Computed values

monoclinic ordered CdS0.25Te0.75 (space group Cm); DFT-HSE06; ΔE_f -0.62 eV per atom